DFT results

compound  symmetry  system  functional  remark  result
ZrCrPt6  P4/mmm  -  PBEsol+DMFT  -  largest long-lived d-shell local moment in the paramagnetic state 3.790 Bohr magnetons; max. d-shell μ_inst 3.971 Bohr magnetons
Fe4PtNi  Cmmm  -  PBEsol+DMFT  -  largest long-lived d-shell local moment in the paramagnetic state 1.917 Bohr magnetons; max. d-shell μ_inst 2.454 Bohr magnetons; effective mass enhancement 4.157
Mn2Fe5Pt  P4mm  -  PBEsol+DMFT  -  largest long-lived d-shell local moment in the paramagnetic state 3.163 Bohr magnetons; max. d-shell μ_inst 3.421 Bohr magnetons
Ni3Li  I4/mmm  -  PBEsol+DMFT  -  largest long-lived d-shell local moment in the paramagnetic state 0.290 Bohr magnetons; max. d-shell μ_inst 1.007 Bohr magnetons; effective mass enhancement 2.184
MgMn7S4Se4  P3m1  -  PBEsol+DMFT  not the ground state  largest long-lived d-shell local moment in the paramagnetic state 4.815 Bohr magnetons; max. d-shell μ_inst 4.834 Bohr magnetons
C4H24Cl2N8NiO8Se4  P-1  on the lattice of C4H24Cl2N8NiO8S4  PBEsol+DMFT  -  largest long-lived d-shell local moment in the paramagnetic state 1.822 Bohr magnetons; max. d-shell μ_inst 1.873 Bohr magnetons
Mn2O3  Ia-3  -  PBEsol+DMFT  -  largest long-lived d-shell local moment in the paramagnetic state 3.927 Bohr magnetons; max. d-shell μ_inst 4.005 Bohr magnetons
La2Rh4IrAs3  P-4m2  -  PBEsol+DMFT  -  largest long-lived d-shell local moment in the paramagnetic state 0.160 Bohr magnetons; max. d-shell μ_inst 1.231 Bohr magnetons; effective mass enhancement 1.110
ordered Ba0.5Sr0.5Cr2O4  P-31m  -  PBEsol+DMFT  -  largest long-lived d-shell local moment in the paramagnetic state 2.692 Bohr magnetons; max. d-shell μ_inst 2.951 Bohr magnetons
SrVFeP2  I-4m2  -  PBEsol+DMFT  -  largest long-lived d-shell local moment in the paramagnetic state 1.438 Bohr magnetons; max. d-shell μ_inst 2.158 Bohr magnetons; effective mass enhancement 2.869
Co3AgCu4  Pmm2  -  PBEsol+DMFT  -  largest long-lived d-shell local moment in the paramagnetic state 1.050 Bohr magnetons; max. d-shell μ_inst 1.648 Bohr magnetons; effective mass enhancement 2.752
MnTe5  Cmmm  -  PBEsol+DMFT  not the ground state  largest long-lived d-shell local moment in the paramagnetic state 3.743 Bohr magnetons; max. d-shell μ_inst 3.845 Bohr magnetons
CoNiAl2  Fm-3m  -  PBEsol+DMFT  -  largest long-lived d-shell local moment in the paramagnetic state 0.344 Bohr magnetons; max. d-shell μ_inst 1.338 Bohr magnetons; effective mass enhancement 1.518
full-Heusler MnFe2Si  -  -1% biaxial strain in the (001) plane  PBEsol+DMFT  -  largest long-lived d-shell local moment in the paramagnetic state 2.642 Bohr magnetons; max. d-shell μ_inst 2.994 Bohr magnetons
CrRuP  Pnma  -  PBEsol+DMFT  -  largest long-lived d-shell local moment in the paramagnetic state 3.177 Bohr magnetons; max. d-shell μ_inst 3.493 Bohr magnetons
Fe5RuPd4  Cmmm  -1% biaxial strain in the (100) plane  PBEsol+DMFT  -  largest long-lived d-shell local moment in the paramagnetic state 2.653 Bohr magnetons; max. d-shell μ_inst 2.837 Bohr magnetons
Pd5Al3  Cmmm  -  PBEsol+DMFT  -  largest long-lived d-shell local moment in the paramagnetic state 0.022 Bohr magnetons; max. d-shell μ_inst 0.703 Bohr magnetons; effective mass enhancement 1.018
NbTa2W5  Pm  -  PBEsol+DMFT  -  largest long-lived d-shell local moment in the paramagnetic state 0.000 Bohr magnetons; max. d-shell μ_inst 1.701 Bohr magnetons; effective mass enhancement 1.010
G-phase MnAl12  -  -0.75% uniaxial strain along [111]  PBEsol+DMFT  -  largest long-lived d-shell local moment in the paramagnetic state 0.213 Bohr magnetons; max. d-shell μ_inst 1.944 Bohr magnetons; effective mass enhancement 1.085
HfNbGe2  P-6m2  at 5 GPa  PBEsol+DMFT  -  largest long-lived d-shell local moment in the paramagnetic state 0.132 Bohr magnetons; max. d-shell μ_inst 1.746 Bohr magnetons; effective mass enhancement 1.078
Hf3NbCN2  Imm2  -  PBEsol+DMFT  -  largest long-lived d-shell local moment in the paramagnetic state 0.087 Bohr magnetons; max. d-shell μ_inst 1.661 Bohr magnetons; effective mass enhancement 1.029
GeTi2C2Sn  I-4m2  on the lattice of GeSi2C2Sn  PBEsol+DMFT  -  largest long-lived d-shell local moment in the paramagnetic state 0.090 Bohr magnetons; max. d-shell μ_inst 1.525 Bohr magnetons; effective mass enhancement 1.100
Ni2AuAl5  P2  -  PBEsol+DMFT  -  largest long-lived d-shell local moment in the paramagnetic state 0.042 Bohr magnetons; max. d-shell μ_inst 0.964 Bohr magnetons; effective mass enhancement 1.102
V2Ir3Cd  P4/mmm  -  PBEsol+DMFT  -  largest long-lived d-shell local moment in the paramagnetic state 0.341 Bohr magnetons; max. d-shell μ_inst 1.833 Bohr magnetons; effective mass enhancement 1.259